DFT results

[r2SCAN] AlCo₄ (space group I4/m, #87): interband imaginary permittivity ε″ at 3 eV = 11, interband imaginary permittivity ε″ at 5 eV = 6.1
[r2SCAN] ordered AgSe₀.₅S₀.₅ (space group Cm, #8): interband imaginary permittivity ε″ at 3 eV = 1.9, interband imaginary permittivity ε″ at 5 eV = 5.1